We ran GGA-PBEsol on a neutral H_i center in Al3 W1 (C2/m) (32-atom cell, W-rich) and found that its ΔEf is 0.31 eV.
When a neutral As_Al center in ordered In0.75Al0.25As0.75Sb0.25 (Pm) (32-atom cell, from the pure elements) is calculated with r2SCAN+SOC (remark: doubtful: it includes the strain energy of another functional's geometry), the ΔEf is 2.03 eV.